[DFT-PBEsol] La4Al3GaO12 [R-3]: E_mix (ref. LaGaO3 and LaAlO3, both R-3c) = 3.884 meV/atom
[MS2] GaAlLa2O6 [R-3] (remark: doubtful: it includes the strain energy of another functional's geometry): E_mix (ref. LaGaO3 and LaAlO3, both R-3c) = 5.303 meV/atom
[PBE+D3] Ga3AlLa4O12 [R-3] (remark: doubtful: it includes the strain energy of another functional's geometry): E_mix (ref. LaGaO3 and LaAlO3, both R-3c) = 4.636 meV/atom